formula & system & theory & remark & Zr 3d5/2 BE (vs. E_vac, one-point calibration to experiment) [eV] \\
\hline
surface-fluorinated (1̄11)-oriented monoclinic ZrO₂ (fluorine areal density 18.0 nm⁻²) & surface Zr atom (bonded to 3 O and 4 F; 2.3 Å below the surface's top heavy atom; one of 3 alike) & HSE06 ΔSCF on r2SCAN+rVV10 geometries & its lab check passed, but had no case like this; the surface is metastable, as it has a lower form; its calibration, in a metal, may not carry over; less sure for a transition metal in a compound & 190.06 \\